DFT results

The point defect S_N (site 2 of 3) in Hf2Ti4C3N3 (C2) (1 out of 9) was studied in r²SCAN, where its density of electronic states g(E) within roughly 0.4 eV on either side of the Fermi level equals 0.303 states/eV per atom.
SnHf3O8 (001) (Immm) (10.2 Å thick film) was studied in PBEsol, where its mean NN distance equals 2.006 Å, its slab thickness between the outermost nuclei equals 9.455 Å and its shortest interatomic distance d_min equals 1.944 Å.
N substituting for O (site 3 of 3) in Mg4ZnO5 (R-3m) (1 in 20) was studied in r²SCAN, where its total magnetization of the cell equals 1 Bohr magnetons and its largest single-site spin moment (m_max) equals 0.496 Bohr magnetons.
Within PBE, Cu3Ti-type Cu3Sn (100) (6.4 Å thick film) is found to have a density of electronic states g(E) within roughly 0.2 eV on either side of the Fermi level of 0.364 states/eV per atom.